DFT results

Crystal; Space group; System; Method; Remark; Result
gaseous Mo(NMe2)3; -; name: tris(dimethylamido)molybdenum; ωB97M-V//ωB97X-D3(BJ); "not checked against measurements; a ground state's spin is unsure"; adiabatic ionization energy 5.76 eV
amorphous phase of InGaZnO₄ (3 K/ps quench); -; "O atom (neighbours Ga at 1.96 Å (which has 5 O), Zn at 2.04 Å (4 O), Zn at 2.10 Å (5 O), In at 2.17 Å (6 O); 2.57 Å from the defect) at interstitial H (charge 0; as H on metal; nearest metals Zn at 1.7 Å, Zn at 1.8 Å, Ga at 2.9 Å, Zn at 3.4 Å and Zn at 3.5 Å)"; HSE06 on r²SCAN geometries; "a learned potential made the glass; this form is never the stable one in HSE06"; "net s spin on the atom (in its PAW sphere) 0.002 electrons; net p spin on the atom (in its PAW sphere) 0.049 electrons"
AlAs; F-43m; APB on (110), offset in-plane from the ideal structure, fixed normal stress giving 3% elongation along the normal, incl. work against it, fault separation d = 31 Å; HSE06 on r²SCAN geometries; not checked against measurements; "computed band gap narrowing 0.396 eV; valence band edge relative to the perfect crystal's 0.316 eV; conduction band edge relative to the perfect crystal's -0.080 eV; computed band gap without the fault 1.950 eV"
wurtzite GaN with Y on 33.3% of the cation sites; -; (0001) film at -1% biaxial strain, one quasi-random Ga32Y16N48 cell; r²SCAN+rVV10; -; "volume per cation site 26.24 Å³; c/a ratio 1.592; mean internal parameter u 0.3849; mean in-plane stress (positive if tensile) -2.3 GPa"
NH₃ adsorbed on Mo(110); -; periodic surface cell of 1.12 square nanometres; rev-vdW-DF2; -; "mean adsorption energy per adsorbate (negative if bound) (0.9 per nm²) -1.12 eV; mean adsorption energy per adsorbate (negative if bound) (3.6 per nm²) -0.98 eV; mean adsorption energy per adsorbate (negative if bound) (5.3 per nm²) -0.83 eV; mean adsorption energy per adsorbate (negative if bound) (7.1 per nm²) -0.71 eV"
2H-MoSe₂; P6₃/mmc; P in an interstitial position (Pᵢ), atoms exchanged with reservoirs of the pure elements; rev-vdW-DF2 with HSE06 band edges; "a lower state may be missing; not checked against measurements"; "formation energy with Fermi level in mid gap 2.35 eV; most stable charge with Fermi level in mid gap -1 e"
Si(100)-(2×1), with one F on each dimer atom; -; etch step (*Si)2(*SiF)Si• + HCl(g) → (*Si)2(*SiF)SiCl + H(g) (the dangling bond taking Cl from HCl), 1.18 nm² cell; HSE06-D3(BJ)//r²SCAN+rVV10 with a CCSD(T) cluster correction; not checked against measurements; "adsorption energy before reaction (negative if bound) -0.27 eV; reaction energy (from the separated reactants to the separated products) 0.43 eV; reaction energy (from the separated reactants to the adsorbed products, before desorption) 0.42 eV; desorption energy of the gaseous product 0.00 eV"
YAl₃N₄; Cm; substitutional P impurity at the Al site (P_Al), ordered alloy, lattice site 2a, coordination shell N ×4 at avg. 1.96 Å, Δμ(P) = 0 eV, Δμ(Al) = 0 eV w.r.t. the pure elements; r²SCAN with HSE06 band edges; not checked against measurements; "formation energy with Fermi level at valence band top (charge +2) -1.73 eV; formation energy with Fermi level at valence band top (charge 0) 3.33 eV; formation energy with Fermi level at valence band top (charge -1) 7.17 eV; formation energy with Fermi level at valence band top (charge -2) 9.97 eV; formation energy with Fermi level at valence band top (charge -3) 13.42 eV; formation energy with Fermi level in mid gap 1.98 eV"
Ti–Se pair (neutral atoms, isolated); -; lowest state identified, spin-unrestricted SCF; scalar-relativistic r²SCAN; -; "expectation value of S² (0.25 Å apart) 0.00; expectation value of S² (0.3 Å apart) 0.00; expectation value of S² (0.35 Å apart) 0.00; expectation value of S² (0.4 Å apart) 0.00; expectation value of S² (0.45 Å apart) 0.00; expectation value of S² (0.5 Å apart) 0.00"
a shorted capacitor of wurtzite Al0.67Sc0.33N (0001) between Pt(111) electrodes; -; 16 cation planes thick, ordered alloy with zigzag chains of the rarer cation, fcc Pt strained to fit the film, abrupt single-domain model; RPBE on r²SCAN+rVV10 geometries; not checked against measurements; out-of-plane electric field in the film (negative if it opposes the polarization) 0.8 MV/cm
Al₃Zr; I4/mmm; substitutional Si impurity at the Al site (Si_Al), Wyckoff position 4e (Al), D0_23 phase; RPBE + defect scattering theory; not checked against measurements; residual resistivity in the dilute limit (averaged over directions) 3.45 μΩ cm per at.%
SiH₂Br* → SiH₂* + Br* on C49 TiSi₂(021) (Si-terminated, a < c < b setting); -; -; rev-vdW-DF2; -; "Si-Br distance in the transition state (breaking bond) 2.60 Å; magnitude of the transition state's imaginary frequency (rigid slab) 119 cm-1; net Bader charge on the adsorbate in the transition state -0.52 e; zero-point correction to the forward barrier -0.06 eV"
surface-bound CH₂CN on silicon-terminated NiSi₂(111); -; -; RPBE//rev-vdW-DF2; the same calculation in rev-vdW-DF2 missed its lab check; formation energy (against CH4(g), NH3(g) and H2(g)) 3.69 eV
wurtzite ZnO; P6₃mc; substitutional Se impurity at the O site (Se_O), charge 0, atom: O with 4 Zn at 1.98 to 1.99 Å, 5.2 Å from the defect; r²SCAN ΔSCF; such values missed their lab check; "core-level O 1s binding-energy shift (relative to the perfect crystal) 0.03 eV; initial-state part of the O 1s shift (relative to the perfect crystal) 0.08 eV; final-state (screening) part of the O 1s shift (relative to the perfect crystal) -0.05 eV"
free-standing (111) slab of cubic (Fm-3m) ZrO₂ with 5 cation layers; -; double-sided H₂O adsorption, 4 per side per 45 Å² cell; r²SCAN+rVV10; "not checked against measurements; the film left that phase as it relaxed, and what it became depends on the search"; "excess energy per surface area (mean of both faces, relative to the crystal and free H2O at 0 K) -0.575 J/m²; energy relative to the bulk monoclinic (P21/c) phase and free H2O at 0 K -22.1 meV per cation"
self-trapped holes (a peroxide at charge +2) in amorphous In-Ga oxide (In:Ga = 3:1); -; on atoms within a few Å of an O site at the top of the valence band, originally bonded to In at 2.03 Å, In at 2.05 Å, In at 2.21 Å; r²SCAN; "a learned potential made the glass; not checked against measurements, and a related check on crystals missed; a single hole may be bound too weakly; one site in one model; a lower form of another sort isn't counted"; effective correlation energy U -0.43 eV